Computed values

compound; system; functional; remark; result
bare Ru(0001); "tricarbonyl(trimethylenemethane)ruthenium adsorbed on a full inhibitor layer of N,N-dimethylaniline (bound by PhNMe2 → C8H10N* + ½ H2; 1.9 per nm²), 1.57 nm² cell, gas at 10 Pa"; transition-state theory on rev-vdW-DF2//r²SCAN+rVV10; "not checked against measurements; with estimated vibrations"; log10(equilibrium coverage) of the molecularly adsorbed species at 250 °C, as a fraction of sites and with reactions neglected -10.0
TiI4 adsorbate on non-crystalline HfO2 with an areal density of 6.7 OH groups per nm²; adsorbed as the whole molecule, 0.84 per square nanometre; ωB97M-V//r²SCAN+rVV10; "not checked against measurements; one small patch, and a learned potential made the glass"; energy of adsorption, negative when adsorption is favorable -2.45 eV
clean (001) surface of silicon with 2×1 periodicity; reaction Si2H6(g) → Si2H5* + H* (dissociative adsorption) at the two atoms of one dimer (bare Si and bare Si), A = 2.36 nm² per surface cell; rev-vdW-DF2//r²SCAN+rVV10; not checked against measurements; "reactant adsorption energy (negative if bound) -0.61 eV; energy change on going from the separated reactants to the product -2.30 eV"
gaseous Pt(PF3)4; name: tetrakis(trifluorophosphine)platinum; ωB97M-V//ωB97X-D3(BJ); not checked against measurements; "vertical ionization energy 9.73 eV; IP_ad 8.60 eV; EA (adiabatic) 0.59 eV; anion VDE 3.20 eV"
Si(001)-(2×1) with all other surface sites capped by H; "reaction H2O(g) → OH* + H* (dissociative adsorption; OH goes to the Si atom and H to the Ge atom) at the two atoms of one dimer (bare Si and bare Ge), A = 2.36 nm² per surface cell"; transition-state theory on ωB97M-V//r²SCAN+rVV10; r2SCAN+rVV10 missed its lab check on barriers; "log10 of the rate in s⁻¹ per unoccupied site for gas-phase reactant at 1 Torr crossing the barrier at 600 °C 4.5; log10 of the rate in s⁻¹ per unoccupied site for gas-phase reactant at 1 Torr crossing the barrier at 800 °C 4.2; log10 of the rate in s⁻¹ per unoccupied site for gas-phase reactant at 1 Torr crossing the barrier at 1000 °C 4.0; log10 k (s⁻¹) for barrier crossing from the adsorbed state, 400 °C 9.5; log10 k (s⁻¹) for barrier crossing from the adsorbed state, 600 °C 10.1; log10 k (s⁻¹) for barrier crossing from the adsorbed state, 800 °C 10.6"
CH3CH2I(ads) on Cu(111); -; r²SCAN+rVV10//rev-vdW-DF2; the same calculation in rev-vdW-DF2 missed its lab check on binding energies; "free energy of adsorption with harmonic vibrational contributions at 200 °C and 10 Pa 0.32 eV; free energy of adsorption with harmonic vibrational contributions at 300 °C and 10 Pa 0.56 eV; free energy of adsorption with harmonic vibrational contributions at 400 °C and 10 Pa 0.79 eV"
SiO2(101) (α-cristobalite, single SiOH: 4.9 nm⁻²); "N atom (in C6H17HfN2O2; bonded to 2 C and Hf; one of 2 alike) of the adsorbed product of the step O-Hf(NEtMe)3* + H2O2 → O-Hf(NEtMe)2(OOH)* + HNEtMe (earlier: Hf(NEtMe)4 binds at O-H and loses NEtMe as HNEtMe), surface concentration Γ = 0.61 nm⁻²"; HSE06 ΔSCF on r²SCAN+rVV10 geometries; "its lab check passed, but had no case like this; the product may have lower forms"; N 1s binding energy (referenced to the vacuum level of the adsorbate-free surface, calibrated to one measured line) 402.89 eV
gas-phase dissociative electron attachment e⁻ + AlMe2(SiCl3) → AlMe(SiCl3) + CH3⁻; -; PBE0-D3(BJ)//ωB97X-D3(BJ); not checked against measurements; thermodynamic energy threshold E_thr at 0 K 3.40 eV